Simulation summary

Compound; Space group; Method; Remark; Incompressibility [GPa]; measured
WPd3; P6_3/mmc, hexagonal; MACE-MPA-0 (machine-learned potential); -; 212; -
ZrZnInAl; Pmmm, orthorhombic; PET-MAD-S 1.6 (machine-learned potential); -; 89; -
Rb3AuC4N4; R3c; HSE; doubtful: the cell isn't fully relaxed; 14; -
GaSb; R-3m, rhombohedral; PET-OMAD-S (machine-learned potential); -; 46; GaSb (F-43m): bulk modulus 56 GPa (polycrystal, 298 K)